{"compound": "tetragonal (P42/nmc) phase of HfO2 doped with Yb on 6.25% of cation sites, with 1.56% of the O sites vacant for charge compensation", "system": "zero stress, one Hf30Yb2O63 special quasirandom structure (SQS)", "method": "HSE06 on r²SCAN+rVV10 geometries", "remark": "the same calculation in r2SCAN+rVV10 missed its lab check", "energy difference from the polar Pca2_1 phase, E − E(Pca2_1) [meV per formula unit]": 41.4}
{"compound": "tetragonal (P42/nmc) phase of Hf0.5Zr0.5O2 doped with Al on 18.8% of cation sites, with 4.69% of the O sites vacant for charge compensation", "system": "zero stress, one Hf13Zr13Al6O61 special quasirandom structure (SQS)", "method": "LDA", "remark": "the same calculation in r2SCAN+rVV10 missed its lab check; the tetragonal cell is distorted, and is tetragonal only on average", "energy difference from the polar Pca2_1 phase, E − E(Pca2_1) [meV per formula unit]": -73.7}